{"formula": "Ca₂AgInSe₄", "sg": "I4̄2m", "xc": "HSE06", "density [g/cm³]": 4.023, "mean distance to the nearest neighbour [Å]": 2.676, "lattice constant a [Å]": 6.424, "lattice constant c [Å]": 12.38, "mean distance from Ca to its 4 nearest neighbours [Å]": 2.829}
{"formula": "SnSi₂Ge₆C", "sg": "Cm", "xc": "r2SCAN", "density [g/cm³]": 4.974, "mean distance to the nearest neighbour [Å]": 2.271, "lattice constant a [Å]": 20.24, "lattice constant b [Å]": 3.874, "lattice constant c [Å]": 5.503, "β of the conventional cell [°]": 105.5}
{"formula": "Sr₂CaPdAl₃Ge₂", "sg": "Amm2", "xc": "r2SCAN", "density [g/cm³]": 4.555, "mean distance to the nearest neighbour [Å]": 2.842, "lattice constant a [Å]": 4.516, "lattice constant b [Å]": 12.40, "lattice constant c [Å]": 7.134, "mean distance from Ca to its 15 nearest neighbours [Å]": 3.355}
{"formula": "Cs₂CeI₃Br₃", "sg": "P1", "xc": "r2SCAN", "density [g/cm³]": 4.342, "mean distance to the nearest neighbour [Å]": 3.106, "lattice constant a [Å]": 6.722, "lattice constant b [Å]": 8.130, "lattice constant c [Å]": 8.172, "mean distance from Br to its nearest neighbour [Å]": 2.776}